Calculated properties

Within r2SCAN+rVV10, orthorhombic CuCoW<sub>2</sub> in Pmm2 is found to have a density of states within about 0.2 eV of the Fermi level of 0.722 states/eV per atom and a mean Fermi velocity of 3.555 10⁵ m/s.

Within PET-OMat-S (machine-learned potential), LiPbNO in R3m is found to have a shear modulus (Hill average) of 33.26 GPa, a Young's modulus (Hill average) of 85.08 GPa, an elastic constant C11 of 143.4 GPa, an elastic constant C12 of 49.86 GPa, an elastic constant C13 of 26.61 GPa and an elastic constant C33 of 100.2 GPa.

rhombohedral ordered In<sub>0.6</sub>Ga<sub>0.4</sub>P<sub>0.8</sub>Sb<sub>0.2</sub> in R3m (-0.8% biaxial strain in the (0001) plane) was studied in r²SCAN, where its energy relative to the unstrained cell equals 1.402 meV/atom and its mean in-plane stress, positive in tension equals -1.127 GPa.

orthorhombic Mg<sub>2</sub>BeO<sub>3</sub> in Imm2 was studied in r²SCAN (remark: doubtful), where its hole mass (harmonic mean over directions) equals 1.173 m_e.

Within HSE06, cubic cesium hafnium chloride in Fm-3m is found to have a lowest optical phonon at the zone centre (negative if imaginary) of 36.14 cm⁻¹.

Within r²SCAN, tetragonal Ga<sub>2</sub>Mn<sub>2</sub>LaC in P4/mmm is found to have a density of states within about 0.4 eV of the Fermi level of 0.424 states/eV per atom, a spin polarisation near the Fermi level of 29.59 %, a highest zone-centre vibration of the computed cell of 502.5 cm⁻¹ and a largest spin moment on one atom of 2.960 μB.

Cd2GeSe4 in I-42m (+2.4% biaxial strain in the (001) plane) was studied in PBEsol, where its static dielectric constant equals 10.7.

Within rev-vdW-DF2, orthorhombic ordered SrRu<sub>2</sub>GeAs<sub>0.5</sub>P<sub>0.5</sub> in Amm2 (+2% biaxial strain in the (100) plane, other dimensions held) is found to have a computed band gap of 0.00 eV.

TiSnS3Se in Pm (at 4 GPa) was studied in rVV10 (remark: without LO-TO splitting), where its highest zone-center phonon equals 332 cm-1.

Within r²SCAN, tetragonal RhWV<sub>2</sub> in P4/mmm is found to have a volume of 14.0 Å³/atom.

Within PBEsol, monoclinic Ni<sub>3</sub>CaSr<sub>2</sub>Si<sub>6</sub> in C2/m is found to have a volume of 18.0 Å³/atom.

LaRuGe in P63/mmc was studied in HSE06, where its computed band gap equals 0.00 eV.